First-principles data

We ran DFT-r2SCAN on the Mo-H pair (Mo on Cu's site and interstitial H) in Cu (space group Fm-3m) (108-site supercell, 1.87 Å apart, sharing 4 host neighbours, H beside 5 Cu) and found that its d_min(H-Cu) is 1.83 Å.